Ta2LiCsO6 [Pmm2]
functional: SevenNet-0+D3(BJ) (machine-learned potential)
remark: doubtful: it relaxed to a cell whose proportions differ from the given one's by over 8%
polycrystalline shear modulus in the Voigt-Reuss-Hill approximation: 23.15 GPa
polycrystalline Young's modulus (Hill): 55.92 GPa
VRH Poisson's ratio: 0.208
longitudinal wave speed cL in a polycrystal: 3.219 km s⁻¹
vt (polycrystal): 1.955 km s⁻¹
elastic Debye temperature θD: 253.2 K

NbSi3C4 [P3m1]
functional: PET-OMAD-S (machine-learned potential)
polycrystalline shear modulus in the Voigt-Reuss-Hill approximation: 64.24 GPa
polycrystalline Young's modulus (Hill): 174.4 GPa
stiffness matrix element C11: 383.0 GPa
stiffness matrix element C12: 96.55 GPa
stiffness matrix element C13: 109.5 GPa
stiffness matrix element C33: 445.6 GPa